Computed values

compound; space group; method; refractive index at long wavelengths; electronic permittivity; refractive index at 589 nm; birefringence at long wavelengths; birefringence at 589 nm; onset of direct absorption at 1 per μm [eV]
ZrLi2Rb2Te4; C222, orthorhombic; r2SCAN+rVV10 shifted to the HSE06 gap; 2.29; 5.23; 2.52; 0.031; 0.057; 2.65